formula & case & method & remark & activation barrier from the adsorbed reactant [eV] & energy of the transition state relative to the gas-phase reactant [eV] \\
\hline
the reaction MoO2(acac)2* → MoO(acac)2* + O* on Mo(321) precovered with 5.4 CO per nm² & 1.67 nm² cell, acac: acetylacetonate & rev-vdW-DF2 & this method missed its lab check on clean surfaces' barriers; the surface itself rearranges; the layer rearranges into a higher form than its reference, and a lower one may exist & 0.57 & -4.38 \\
decomposition of CH3C(CH2)NH2* into CH2C(CH2)NH2* and H* over Ni/Si-terminated NiSi(010) (lattice constants ordered b < a < c) & - & RPBE//rev-vdW-DF2 & a much lower path may exist & 1.38 & 0.17 \\
reaction Ru(Me-amd)2(CO)2* → Ru(Me-amd)2(CO)* + CO* on Al/Ru-terminated RuAl(110) & Me-amd: N,N'-dimethylacetamidinate & optB88-vdW//rev-vdW-DF2 & the same calculation in rev-vdW-DF2 missed its lab check; the barrier may be too low, as DFT didn't follow the whole path & 0.10 & -4.05 \\
the reaction Ti(N(CH3)2)2Cl2* → Ti(CH3NCH2)(N(CH3)2)Cl2* + H* on Si/Ti-terminated Ti5Si3(0001) & - & optB88-vdW//rev-vdW-DF2 & the same calculation in rev-vdW-DF2 missed its lab check; the program warned about an electronic state; the barrier may be far too high, as the path may not begin at the reactant's lowest pose; it probably has a faster way to split & 0.59 & -2.87 \\